{"formula": "HfZrS2Se2", "sg": "Cm", "xc": "sX-LDA", "computed bandgap energy [eV]": 1.01}
{"formula": "tin germanide (Sn2Ge3)", "sg": "C2/c", "case": "substitutional lead impurity at the tin site (Pb(Sn)) (next to 4 Ge), site fraction 1/12", "xc": "DFT (PBEsol)", "D(E) averaged from about 0.4 eV below to about 0.4 eV above EF [states/eV per atom]": 0.125}
{"formula": "iridium indium oxide (IrInO4)", "sg": "P2/c", "case": "neutral indium vacancy (V(In)), pure-element reservoirs, 24-atom supercell", "xc": "AM05", "remark": "doubtful: it includes the strain energy of another functional's geometry", "E_form [eV]": 4.55}
{"formula": "TaPtSi", "sg": "P21/m", "xc": "hybrid DFT (HSE06)", "average volume per atom [Å³ per atom]": 15.3}
{"formula": "potassium sodium copper phosphide (KNa2Cu3P2)", "sg": "R-3m", "case": "substitutional strontium impurity at the sodium site (Sr(Na)), site fraction 1/8", "xc": "DFT (LDA)", "computed widest DOS gap near the Fermi level EF [eV]": 0.605, "computed E_LUMO − E_HOMO [eV]": 0.000}
{"formula": "chromium manganese ruthenium antimonide (CrMnRuSb)", "sg": "F-43m", "case": "(1 1 0) surface, thickness t = 6.5 Å", "xc": "DFT (PBEsol)", "vacuum work function [eV]": 4.42}
{"formula": "Co-Pt-Ni compound Co2Pt3Ni", "sg": "P-3m1", "xc": "r²SCAN+rVV10", "D(E) averaged from about 0.4 eV below to about 0.4 eV above EF [states/eV per atom]": 0.898, "spin polarisation in the vicinity of the Fermi level [%]": -57.57, "largest on-site spin moment [μ_B]": 2.123}
{"formula": "SmNbO4", "sg": "C2/c", "xc": "HSEsol", "largest on-site spin moment [μ_B]": 4.899}